At the r2SCAN+rVV10 level, Sr3Ca3As4P2 (P-62m) shows a linear pressure coefficient of E_g of 4.1 meV/GPa, a calculated band-gap deformation potential dE_g/d ln V of -0.20 eV, a calculated a_V (lowest direct gap) of -0.84 eV and a bulk modulus of elasticity of 49.8 GPa.
At the r2SCAN+U level, AlMnYO5 (#55) shows a linear pressure coefficient of E_g of 22.5 meV/GPa, a calculated band-gap deformation potential dE_g/d ln V of -4.36 eV, a calculated a_V (lowest direct gap) of -4.14 eV, a slope of ln(magnetic moment) vs. ln(volume) of 0.38 and a bulk modulus of elasticity of 194 GPa.
According to r2SCAN+rVV10, CsICl2 (#166) has a linear pressure coefficient of E_g of -59.0 meV/GPa, a calculated band-gap deformation potential dE_g/d ln V of 0.93 eV, a calculated a_V (lowest direct gap) of 0.45 eV and a bulk modulus of elasticity of 15.7 GPa.
According to r2SCAN+U, BaMo(BO3)2 (P-1) has a linear pressure coefficient of E_g of -10.9 meV/GPa, a calculated band-gap deformation potential dE_g/d ln V of 0.95 eV, a calculated a_V (lowest direct gap) of 0.98 eV, a slope of ln(magnetic moment) vs. ln(volume) of 0.17 and a bulk modulus of elasticity of 87.3 GPa.
At the r2SCAN+rVV10 level, orthorhombic antiperovskite Sr3SiO shows a linear pressure coefficient of E_g of -48.4 meV/GPa, a calculated band-gap deformation potential dE_g/d ln V of 2.51 eV, a calculated a_V (lowest direct gap) of 2.51 eV and a bulk modulus of elasticity of 51.9 GPa.
At the r2SCAN+rVV10 level, K2TiO6H6 (#148) shows a linear pressure coefficient of E_g of 9.5 meV/GPa, a calculated band-gap deformation potential dE_g/d ln V of -0.25 eV, a calculated a_V (lowest direct gap) of -0.11 eV and a bulk modulus of elasticity of 26.9 GPa.
According to r2SCAN meta-GGA, Ca4Sb6O19 (I23) has a linear pressure coefficient of E_g of 56.8 meV/GPa, a calculated band-gap deformation potential dE_g/d ln V of -6.29 eV, a calculated a_V (lowest direct gap) of -6.29 eV and a bulk modulus of elasticity of 111 GPa.
According to r2SCAN meta-GGA, Ti2Zr3Pb5O15 (#160) has a linear pressure coefficient of E_g of -7.4 meV/GPa, a calculated band-gap deformation potential dE_g/d ln V of 0.93 eV, a calculated a_V (lowest direct gap) of 0.80 eV and a bulk modulus of elasticity of 125 GPa.